Within r²SCAN+U, trigonal CoGaNbO6 (No. 149) is found to have a net magnetic moment μ of 0.00 μB per atom.
Within r²SCAN+U+rVV10, rhombohedral NiCoO3 (No. 148) is found to have a net magnetic moment μ of 0.20 μB per atom.
Within DFT (r2SCAN), tetragonal MnCrTa2N2 (No. 99) (remark: the magnetic order is undecided) is found to have a net magnetic moment μ of 0.00 μB per atom.
Within DFT (r2SCAN), orthorhombic BaTa5Ni3 (No. 67) (remark: the magnetic order is undecided) is found to have a net magnetic moment μ of 0.05 μB per atom.
Within DFT (r2SCAN), hexagonal AlB (No. 187) is found to have a net magnetic moment μ of 0.00 μB per atom.
Y2TaO5 (P42/m) was studied in DFT (r2SCAN), where its net magnetic moment μ equals 0.00 μB per atom.
trigonal Zn3Sc2N4 (No. 164) was studied in DFT (r2SCAN), where its net magnetic moment μ equals 0.00 μB per atom.
orthorhombic ZnBeSe2 (No. 33) was studied in DFT (r2SCAN), where its net magnetic moment μ equals 0.00 μB per atom.
Within DFT (r2SCAN), monoclinic Ni2TiS4 (No. 12) is found to have a net magnetic moment μ of 0.00 μB per atom.
FeSnAs (Fmmm) was studied in r²SCAN+rVV10, where its net magnetic moment μ equals 0.00 μB per atom.
monoclinic Pd5Bi (No. 12) was studied in DFT (r2SCAN), where its net magnetic moment μ equals 0.00 μB per atom.
Within hybrid DFT (HSE06), rhombohedral MnO (No. 166) is found to have a net magnetic moment μ of 0.00 μB per atom.